Task: estimate the an independent-particle absorption spectrum (r2SCAN, shifted to G0W0's gap) result for GeLiS₄Sc (Pnma) (gap: G0W0, wavelength: 589, thickness: 500).
Answer: computed absorption onset offset E_onset − Eg 0.26 eV, refractive index at 589 nm 2.39 and birefringence value (Δn) at λ = 589 nm 0.200

Task: estimate the an independent-particle absorption spectrum (r2SCAN+rVV10, shifted to G0W0's gap) result for Cs₂Mg₃Te₄ (Ibam) (gap: G0W0, wavelength: 589, thickness: 500).
Answer: computed absorption onset offset E_onset − Eg 0.38 eV, refractive index at 589 nm 2.15 and birefringence value (Δn) at λ = 589 nm 0.002

Task: estimate the an independent-particle absorption spectrum (r2SCAN, shifted to HSE06's gap) result for CuAs2 (P21/c) (gap: HSE06, wavelength: 589, thickness: 500).
Answer: computed absorption onset offset E_onset − Eg 0.15 eV, refractive index at 589 nm 5.11 and birefringence value (Δn) at λ = 589 nm 0.889

Q: What does an independent-particle absorption spectrum (r2SCAN, shifted to HSE06's gap) give for BaMoO3F2 (P-1) (gap: HSE06, wavelength: 204, thickness: 500)?
A: The computed absorption onset offset E_onset − Eg is 0.10 eV, the refractive index at 204 nm is 2.55 and the birefringence value (Δn) at λ = 204 nm is 1.019.